r2SCAN+rVV10 predicts that the Zn31PbTe32 (100) surface [P-4m2, tetragonal] has a surface energy of 0.39 J/m².
DFT-r2SCAN predicts that the RhAlLa2O6 (010) surface [Pmc2_1, orthorhombic] has a surface energy of 1.47 J/m².
r2SCAN+rVV10 predicts that the Be4CdTe5 (100) surface [P2_1, monoclinic] has a surface energy of 0.47 J/m².
DFT-r2SCAN predicts that the (001) surface of RbBa2Pt8 [Cm] has a surface energy of 0.59 J/m².
DFT-r2SCAN predicts that the IrTiGe (210) surface [F-43m, cubic] has a surface energy of 1.64 J/m².
r2SCAN+rVV10 predicts that the Bi4SnIn4 (101) surface [I4/m, tetragonal] (remark: perhaps lowered by a distortion) has a surface energy of 0.35 J/m².
DFT-r2SCAN predicts that the Bi2NiSm5 (100) surface [Pbam, orthorhombic] (spin-unpolarized) has a surface energy of 0.80 J/m².
DFT-r2SCAN gives the WNb35N18 (201) surface [Cm, monoclinic] a surface energy of 2.78 J/m².
DFT-r2SCAN predicts that the Re2VCa2TlO12 (010) surface [C2/c, monoclinic] has a surface energy of 0.10 J/m².
r2SCAN+rVV10 predicts that the (211) surface of IrF3 [Im-3] has a surface energy of 1.15 J/m².
DFT-r2SCAN predicts that the FeTa4SiB2 (211) surface [I4/mcm, tetragonal] has a surface energy of 3.08 J/m².
DFT-r2SCAN predicts that the (151) surface of Fe2NiSi3 [Cmmm] has a surface energy of 1.38 J/m².
DFT-r2SCAN predicts that the HgSi2O4 (210) surface [F-43m, cubic] (remark: perhaps lowered by a distortion) has a surface energy of 1.18 J/m².
DFT-r2SCAN predicts that the InSbO4 (310) surface [I4_1md, tetragonal] has a surface energy of 1.33 J/m².
DFT-r2SCAN gives the Al2In2PtPd7 (013) surface [Pm, monoclinic] a surface energy of 1.37 J/m².
DFT-r2SCAN gives the CoMn2As3 (10-12) surface [P6_3/mmc, hexagonal] a surface energy of 1.07 J/m².
DFT-r2SCAN predicts that the W2Y2La2CaO12 (20-1) surface [C2/m, monoclinic] has a surface energy of 1.29 J/m².
DFT-r2SCAN predicts that the (411) surface of CdAs2 [I4122] has a surface energy of 0.55 J/m².
r2SCAN+rVV10 gives the Sn2Al3Ru8Ta3 (201) surface [P4/mmm, tetragonal] a surface energy of 3.00 J/m².
DFT-r2SCAN predicts that the Sn9Sb6OSe2 (021) surface [Cm, monoclinic] has a surface energy of 0.31 J/m².
DFT-r2SCAN gives the VBiSr2O6 (130) surface [Cmc2_1, orthorhombic] a surface energy of 0.55 J/m².
DFT-r2SCAN gives the (10-10) surface of InAl3P4 [P63mc] a surface energy of 0.81 J/m².
DFT-r2SCAN gives the ScSiSb (111) surface [P4/nmm, tetragonal] a surface energy of 0.60 J/m².
DFT-r2SCAN predicts that the Al3GaO6 (100) surface [P2_1/c, monoclinic] has a surface energy of 0.82 J/m².
r2SCAN+rVV10 predicts that the MoCd8Hg3AsTe8Se3 (111) surface [P1, triclinic] has a surface energy of 0.32 J/m².
r2SCAN+U+rVV10 predicts that the VO5S (111) surface [Cc, monoclinic] (remark: perhaps lowered by a distortion) has a surface energy of 0.89 J/m².
DFT-r2SCAN predicts that the AlGa4BeIr6 (001) surface [C2/m, monoclinic] has a surface energy of 1.45 J/m².
DFT-r2SCAN predicts that the (111) surface of CaNbO3 [Pnma] has a surface energy of 1.50 J/m².
DFT-r2SCAN gives the Ga2CaO4 (100) surface [P2_1/c, monoclinic] a surface energy of 1.16 J/m².
DFT-r2SCAN predicts that the GaRu3Sc2 (021) surface [Cmmm, orthorhombic] has a surface energy of 2.01 J/m².
DFT-r2SCAN gives the (100) surface of Bi2Mo3O12 [Pba2] a surface energy of 0.36 J/m².
DFT-r2SCAN gives the Ba23PbB8O24P8 (01-12) surface [P3m1, trigonal] a surface energy of 0.69 J/m².